La2CrNpS6 (space group P21/c) by r²SCAN → magnetization 0.35 T
GdBiCr2O8 (space group Imm2, #44) by r2SCAN+U → magnetization 0.35 T
SrCr2PaO8 (space group I-4m2) by r2SCAN+U → magnetization 0.070 T
Sc2CuSb (space group Amm2) by r²SCAN → magnetization 0.097 T, electron spin polarisation at εF 8 %
Ag2CuMnCl6 (space group R3, #146) by r2SCAN+U+rVV10 → magnetization 0.21 T, electron spin polarisation at εF 97 %
CsYPuI6 (space group P312, #149) by r2SCAN+U → magnetization 0.14 T
K2LiZn3F12 (space group R-3m, #166) by r²SCAN → magnetization 0.14 T, electron spin polarisation at εF -100 %
Ca2NpVO6 (space group P2_1/c, #14) by r2SCAN+U → magnetization 0.37 T
Ba7Ga(BO3)6 (space group R-3, #148) by r²SCAN → magnetization 0.025 T, electron spin polarisation at εF -99 %
ordered MnAs0.75P0.25 (space group Pmm2, #25) by r²SCAN → magnetization 1.25 T, electron spin polarisation at εF 8 %
LuNi2O4 (space group Fd-3m) by r2SCAN+U → magnetization 0.44 T, electron spin polarisation at εF 100 %
Na2UTe3 (space group C2/m, #12) by r2SCAN+rVV10 → magnetization 0.12 T, electron spin polarisation at εF 100 %
Ra2GdNpO6 (space group Fm-3m) by r2SCAN+U → magnetization 0.61 T
Na5IrO6 (space group C2/m, #12) by r²SCAN → magnetization 0.16 T, electron spin polarisation at εF 100 %
Ca3Ni2Zn2Sb4 (space group P-3m1, #164) by r²SCAN → magnetization 0.034 T, electron spin polarisation at εF -50 %
MnFe2Rh9 (space group P4/mmm, #123) by r²SCAN → magnetization 0.35 T, electron spin polarisation at εF -19 %
RbCaMnCl5 (space group C2/c) by r2SCAN+U+rVV10 → magnetization 0.24 T
Mo2Mn3Co (space group R-3m) by r²SCAN → magnetization 0.35 T, electron spin polarisation at εF -12 %
La2Co4Ge3P (space group P4mm) by r²SCAN → magnetization 0.23 T, electron spin polarisation at εF 13 %
LaNi2Pt (space group R-3m, #166) by r²SCAN → magnetization 0.075 T, electron spin polarisation at εF -44 %
MnCoSb (space group P4/nmm, #129) by r²SCAN → magnetization 1.18 T, electron spin polarisation at εF 36 % [lab value: MnCoSb (Fm-3m superstructure of C1b): saturation moment per atom = 1.27 μB (stoichiometric bulk sample)]
LaCo4 (space group I4/mmm) by r²SCAN → magnetization 0.97 T, electron spin polarisation at εF -50 %
AgCoInF6 (space group P-31c, #163) by r2SCAN+U → magnetization 0.26 T
Cr4GaGeC2 (space group P-6m2, #187) by r²SCAN → magnetization 0.035 T, electron spin polarisation at εF 44 %